DFT results

Sc2Zr2Fe2Si3Ge (space group Cm) | LDA (remark: doubtful: it includes the strain energy of another functional's geometry) | alloy formation enthalpy from the C2/m parent compounds ScZrFeGe2 and ScZrFeSi2 16.93 meV atom⁻¹